orthorhombic GeSe, uniaxial strain ∥ [001]: -0.75% | r²SCAN+rVV10 | longest Se bond length in the first coordination shell: 2.564 Å | average transverse strain: 0.190 %
ordered Sb2Se1.5S1.5 (Pmn21), (010) in-plane biaxial strain of -1.6% | PBE+D3(BJ) | longest Se bond length in the first coordination shell: 3.018 Å | strain perpendicular to the (010) plane: 1.764 %
ordered Hf0.75Zr0.25Se2 (Amm2), (001) in-plane biaxial strain of -1.5% | GGA-PBEsol | longest Se bond length in the first coordination shell: 3.369 Å | strain perpendicular to the (001) plane: 0.982 %
ordered MoS1.25Se0.75 (Pm), (001) in-plane biaxial strain of -1.6% | PBE+D3(BJ) | longest Se bond length in the first coordination shell: 2.522 Å | strain perpendicular to the (001) plane: 0.620 %
Nb2Se3 (P21/m), uniaxial strain ∥ [100]: -1.2% | GGA-PBE | longest Se bond length in the first coordination shell: 2.956 Å | average transverse strain: 0.291 %
TaWSe4 (Pmmn), uniaxial strain ∥ [001]: +2% | PBE+D3(BJ) | longest Se bond length in the first coordination shell: 2.606 Å | average transverse strain: -0.329 %
FeTi2S2Se2 (C2/m), at 5 GPa | GGA-PBEsol | longest Se bond length in the first coordination shell: 2.551 Å | change in cell volume: -3.839 %
Hg2SSe (Cm), -1.2% biaxial strain in the (001) plane | GGA-PBEsol | longest Se bond length in the first coordination shell: 2.656 Å | strain perpendicular to the (001) plane: 1.514 %
FeSe (Cmme), (001) in-plane biaxial strain of -1.2% | rev-vdW-DF2 | longest Se bond length in the first coordination shell: 2.329 Å | strain perpendicular to the (001) plane: 1.057 %
Hf2ZrSe5Te (Cm), -3% biaxial strain in the (100) plane | PBE+D3(BJ) | longest Se bond length in the first coordination shell: 2.714 Å | strain perpendicular to the (100) plane: 2.588 %
MoSeTe (Pm), +1.5% uniaxial strain along [001] | rev-vdW-DF2 | longest Se bond length in the first coordination shell: 2.562 Å | average transverse strain: -0.088 %
Bi3SbSe3Te3 (Cm), +2% biaxial strain in the (001) plane | r²SCAN | longest Se bond length in the first coordination shell: 3.196 Å | strain perpendicular to the (001) plane: -1.204 %
příbramite (CuSbSe2), (010) in-plane biaxial strain of -2.4% | GGA-PBE | longest Se bond length in the first coordination shell: 2.766 Å | strain perpendicular to the (010) plane: 1.795 %
ordered W0.5Mo0.5SeTe (Pm), uniaxial strain ∥ [100]: -1% | rev-vdW-DF2 | longest Se bond length in the first coordination shell: 2.656 Å | average transverse strain: 0.333 %
CuSe2 (Pnnm), (001) in-plane biaxial strain of +0.8% | GGA-PBEsol | longest Se bond length in the first coordination shell: 2.545 Å | strain perpendicular to the (001) plane: -0.910 %
PtPdSe4 (P21/c) | rev-vdW-DF2 | longest Se bond length in the first coordination shell: 2.479 Å